Calculated properties

formula; space group; system; theory; remark; result
single gas-phase pair of neutral S and Ni atoms; -; lowest electronic state found, classical scattering, repulsive part of the potential, vs. center-of-mass energy; scalar-relativistic MP2; "not checked against measurements; less sure, as one determinant describes the pair poorly"; "cross section for momentum transfer at an energy of 300 eV 1.75 Å²; cross section for momentum transfer at an energy of 1000 eV 0.922 Å²; cross section for momentum transfer at an energy of 3000 eV 0.434 Å²"
bare (010) surface of NiSi (space group Pnma, b < a and b < c); -; "Cl atom (in Cl2HSi; bonded to Si) of reacted SiHCl3 (split into Cl2HSi (on Ni and Si) and Cl (on Si)), adsorbed at an areal density of 0.89/nm²"; PBEsol ΔSCF on r²SCAN+rVV10 geometries; "not checked against measurements; the thin slab distorts; the surface is metastable, as it has a lower form; other products may be lower"; Cl 2p3/2 binding energy shift relative to Cl bonded to Si in gas-phase SiHCl3 (work function of the adsorbate-free surface added) -2.38 eV
SrTiO3 perovskite; -; (111) film at +0.5% biaxial strain, space group Cc, pseudocubic axes a ≤ b ≤ c, single domain at 0 K and fixed strain; DFT-LDA; "the same calculation in r2SCAN+rVV10 missed its lab check; functionals disagree on how polar it is; seems to include a switch that may be irreversible; the cell is polar, so this may be a frozen ferroelectric's response; r2SCAN+rVV10 missed a lab check of how strain shifts anatase's soft mode; omits the quantum motion that keeps real SrTiO3 non-polar"; "out-of-plane induced polarization at 1 MV/cm (softer sense) 32.50 μC/cm2; stored energy density at an out-of-plane field of 1 MV/cm in the softer direction 6.03 J/cm³"
P6_3mc AlN; -; (0001) layer under equibiaxial strain of +1%, domain-wall-free polarity inversion through the h-BN-like layered structure; r2SCAN meta-GGA; -; Psp (half the switching charge along c) 130.0 μC/cm2
single gas-phase pair of neutral Re and Bi atoms; -; pair energy minus the sum of the isolated-atom energies, lowest state found; scalar-relativistic CCSD(T); "not checked against measurements; less sure, as one determinant describes the pair poorly"; E_int at R = 0.45 Å 8146.6 eV
elemental silver; #225; Zr substituting for Ag at an intrinsic stacking fault (ISF) on (111); r²SCAN (VASP); this method missed its lab check; change in fault energy per 1% of sites, estimated for a dilute random solid solution 2.3 mJ/m²
polar orthorhombic (Pca21) ZrO2 with Ba on 3.12% of the cation sites and compensating vacancies on 1.56% of the O sites; -; (001) film at 0% biaxial strain, one quasi-random Zr31BaO63 cell, uniform polarization reversal with oxygen crossing the cation planes, through Pbcm; r²SCAN+rVV10; -; "anion switching displacement relative to the cations (mean) 0.677 Å; effective charge of an anion over its travel -2.03 e"
SiH adsorbed on Ir(111); -; supercell area of 1.03 nm²; rev-vdW-DF2; -; "WF at 12.6 per nm² 4.04 eV; mean net charge per adsorbate from Bader analysis, coverage 12.6 per nm² 0.86 e; WF at 15.5 per nm² 4.16 eV; mean net charge per adsorbate from Bader analysis, coverage 15.5 per nm² 0.70 e"
boron phosphide; #216; three-layer (111) twin lamella, both interfaces combined, period 55 Å; HSE06 on r²SCAN geometries; "not checked against measurements; a shift away from the gap comes only from the repetition"; "calculated band-gap shrinkage 0.006 eV; ΔE_VBM (E_VBM minus that of the perfect crystal) 0.044 eV; conduction band offset relative to the perfect crystal (positive upward) 0.038 eV"
bare tungsten(110); -; "reaction Mo(cht)(CO)3 → C10H7MoO3* + H* (by C-H scission; Mo(cht)(CO)3 = tricarbonyl(cycloheptatriene)molybdenum) at a full inhibitor layer of trimethoxy(propyl)silane (bound by Si(nPr)(OMe)3 → SiC5H13O2* + CH2O* + ½ H2; 2.0 per nm²), 1.48 nm² slab cell, gas phase at 10 Pa"; transition-state theory on optB88-vdW//r²SCAN+rVV10; "not checked against measurements; a product has no bond to the surface, and might desorb; an unconfirmed saddle; the inhibitors move aside, over an unknown barrier; with estimated vibrations"; "log10(net TOF / s⁻¹) at 150 °C, without competing reactions -16.4; log10(net TOF / s⁻¹) at 250 °C, without competing reactions -14.1; log10(net TOF / s⁻¹) at 350 °C, without competing reactions -12.6"
gaseous AlH(OSiMe3); -; name: hydrido(trimethylsiloxo)aluminium; PBE0-D3(BJ)//ωB97X-D3(BJ); not checked against measurements; "ionisation energy (vertical) 7.65 eV; adiabatic ionization energy (rearranged cation) 6.45 eV; EA_v 0.70 eV; AEA 1.12 eV; anion vertical electron detachment energy (VEDE) 1.56 eV"
non-crystalline In–Ga–Zn oxide with [In]:[Ga]:[Zn] = 1:4:1; -; "O atom (neighbours Ga at 1.82 Å (which has 3 O), Ga at 1.86 Å (5 O), In at 2.11 Å (6 O); 3.04 Å from the defect) at an O vacancy (charge +1; the missing O was bonded to 1 Ga and 2 Zn; nearest metals Ga at 1.8 Å, Zn at 2.0 Å, Zn at 2.3 Å, Ga at 3.2 Å and Ga at 3.5 Å)"; HSE06 on r²SCAN geometries; "a learned potential made the glass; this form is never the stable one in HSE06"; "l = 0 component of the spin population in the atom's PAW augmentation sphere 0.005 electrons; atomic p spin population (PAW sphere) 0.029 electrons"
Si(110), with one H on each top Si atom, after replacing 7.2 H per nm² by Br; -; removal of one surface atom as SiBr(g), 1.25 nm² cell; rev-vdW-DF2//r²SCAN+rVV10; "not checked against measurements; a rebuilt layer, which a real surface needn't reach; an upper bound"; energy cost of removal at the easiest site found, with any ligands abstracted from the surface 5.22 eV
the gas-phase ion-pair formation e⁻ + InMe2(OSiH3) → InMe(OSiH3)⁺ + CH3⁻ + e⁻; -; -; PBE0-D3(BJ)//ωB97X-D3(BJ); not checked against measurements; thermodynamic energy threshold E_thr at 0 K 9.36 eV
HfO2 (amorphous, 6.7 surface F per nm²); -; inhibitor layer of butanethiol (bound by BuSH + F* → C4H9S* + HF), surface cell area 1.19 nm²; optB88-vdW//r²SCAN+rVV10; "r2SCAN+rVV10 missed its lab check on layers' densities and losses; one patch of a glass that a learned potential made; sensitive to the site; the full layer is unfavourable at 200 °C and 100 Pa; the slab has a lower form; this layer may not form"; "reaction energy per added molecule from 3.3 to 4.2 per nm² 0.56 eV; reaction energy per added molecule from 4.2 to 5 per nm² 1.16 eV"
O adsorbed on clean cubic TaN(100), coverage 20.8 nm⁻²; -; 0.77 nm² supercell; r²SCAN+rVV10; "a rebuilt layer, which a real surface needn't reach; r2SCAN+rVV10's magnetism here may be an artefact; the slab may be too thin; the starting surface has a lower form"; "initial mean Bader charge on lifted surface Ta with 1 bonds to added O 1.65 e; average Bader charge after modification on lifted surface Ta bonded to 1 added O 2.53 e; initial mean length of the Ta–N back bonds that survive modification, for surface Ta that ends up lifted and bonded to 1 added O 2.232 Å; mean bond length after surface treatment for the retained back bonds to nitrogen of a lifted surface tantalum atom binding 1 added O 2.157 Å"